Calculated properties

Task: estimate the r²SCAN result for a neutral Ti vacancy in Ti2SnN in P63/mmc (32-atom cell).
Answer: average outward breathing displacement of the defect's nearest neighbours 0.087 Å and maximum host-atom displacement 0.114 Å

Task: estimate the r²SCAN result for a neutral Be vacancy (12-fold site) in Be12W in I4/mmm (52-atom cell).
Answer: average outward breathing displacement of the defect's nearest neighbours -0.014 Å and maximum host-atom displacement 0.119 Å

Q: What does r²SCAN give for a neutral Mn vacancy in Mg3MnO4 in Cmmm (32-atom cell)?
A: The average outward breathing displacement of the defect's nearest neighbours is 0.090 Å and the maximum host-atom displacement is 0.221 Å.

Task: estimate the r²SCAN result for the point defect V_Mg⁰ in MnMg2CaSe4 in Fmmm (simulation box of 32 atoms).
Answer: average outward breathing displacement of the defect's nearest neighbours 0.146 Å and maximum host-atom displacement 0.341 Å

Q: What does r²SCAN give for the point defect V_Sb⁰ (site 2 of 2) in Al3InAs2Sb2 in R3m (simulation box of 32 atoms)?
A: The average outward breathing displacement of the defect's nearest neighbours is -0.169 Å and the maximum host-atom displacement is 0.197 Å.

Task: estimate the r²SCAN result for the point defect V_O⁰ (next to 2 Mg and 2 Zn) in Zn2CdMg2O5 in C2 (simulation box of 30 atoms).
Answer: average outward breathing displacement of the defect's nearest neighbours -0.079 Å and maximum host-atom displacement 0.235 Å

Q: What does HSE give for the point defect V_O⁰ (site 6 of 6) in Zn4CdMgO6 in Pm (simulation box of 24 atoms)?
A: The average outward breathing displacement of the defect's nearest neighbours is -0.108 Å and the maximum host-atom displacement is 0.458 Å.

Task: estimate the GGA-PBEsol result for the point defect Se_Cl⁰ in EuSeO3Cl in Pnma (simulation box of 24 atoms).
Answer: average outward breathing displacement of the defect's nearest neighbours 0.088 Å and maximum host-atom displacement 0.117 Å

Q: What does r²SCAN give for a neutral Sr vacancy in Ba6Sr2Pd in Fm-3m (36-atom cell)?
A: The average outward breathing displacement of the defect's nearest neighbours is 0.004 Å and the maximum host-atom displacement is 0.035 Å.

Q: What does r²SCAN give for the point defect Br_P⁰ in Zn2PBr in I-42d (simulation box of 32 atoms)?
A: The average outward breathing displacement of the defect's nearest neighbours is 0.347 Å and the maximum host-atom displacement is 0.425 Å.

Task: estimate the r²SCAN result for a neutral Pt vacancy in BaPt2As2 in I4/mmm (25-atom cell).
Answer: average outward breathing displacement of the defect's nearest neighbours 0.119 Å and maximum host-atom displacement 0.261 Å

Task: estimate the r²SCAN result for the point defect V_Zr⁰ in GaPdRuZr in I-4m2 (simulation box of 32 atoms).
Answer: average outward breathing displacement of the defect's nearest neighbours -0.083 Å and maximum host-atom displacement 0.129 Å

Task: estimate the r²SCAN+rVV10 result for the point defect V_Sn⁰ (site 2 of 2) in PtSn4Se10 in P-3m1 (simulation box of 45 atoms) (remark: doubtful: the cell's symmetry or starting geometry may have kept it from a lower structure).
Answer: average outward breathing displacement of the defect's nearest neighbours -0.050 Å and maximum host-atom displacement 0.856 Å

Task: estimate the r²SCAN result for the point defect V_Ca⁰ (next to 1 Ga and 7 Zn) in GaZn5Ca6 in Cmmm (simulation box of 36 atoms).
Answer: average outward breathing displacement of the defect's nearest neighbours -0.859 Å and maximum host-atom displacement 1.453 Å

Q: What does r²SCAN give for a neutral P-on-As antisite (next to 5 Al and 1 Ga) in GaAl6P3As4 in P-1 (28-atom cell)?
A: The average outward breathing displacement of the defect's nearest neighbours is -0.077 Å and the maximum host-atom displacement is 0.112 Å.

Q: What does r²SCAN give for the point defect V_Hg⁰ (site 2 of 2) in Zn3Hg2CdSe6 in Pmm2 (simulation box of 24 atoms)?
A: The average outward breathing displacement of the defect's nearest neighbours is -0.181 Å and the maximum host-atom displacement is 0.195 Å.